First-principles data

Compound & Space group & Functional & Result \\
\hline
trigonal Sn₂As₂Te₅ & P3̄m1 & r2SCAN+rVV10 & bulk-to-shear modulus ratio 1.48; longitudinal wave speed c_L 3.43 km s⁻¹; transverse wave speed c_T 2.05 km s⁻¹; average acoustic velocity 2.26 km s⁻¹; T_D 218 K; minimum phonon thermal conductivity 0.44 W/(m K) \\
rhombohedral intermetallic ScNbNi₂Sn₂ & R3m & DFT (r2SCAN) & ab-plane effective electron mass 0.84 mₑ; electron effective mass along c 0.85 mₑ \\
monoclinic C₁₁H₁₇CoNO₇S₂ & C2/c & r2SCAN+rVV10 & VB1–VB2 splitting in the spin channel of the VBM 0.00 eV; energy distance to the opposite-spin VBM 0.54 eV \\
tetragonal intermetallic Pd₂In₂Bi & P4/mbm & DFT (r2SCAN) & magnitude of C_Q(In) 179 MHz; highest-frequency In NQR line 27.7 MHz; bismuth electric field gradient (V_zz) -20.3 ×10²¹ V/m²; EFG asymmetry (Bi) 0.00; magnitude of C_Q(Bi) 207 MHz; highest-frequency Bi NQR line 34.5 MHz \\